- In6Ga2As7N (space group Pm): PET-MAD-S 1.6 (machine-learned potential) frequency of the highest optical mode at Γ in the computed cell 530.0 cm^-1
- bismuth disulfide (space group C2/m, monoclinic), (001) surface plane, 22.0 Å thick: r²SCAN avg. NN distance r_NN 2.409 Å, z_max − z_min of the slab's atomic positions 21.91 Å, shortest nearest-neighbor distance 2.056 Å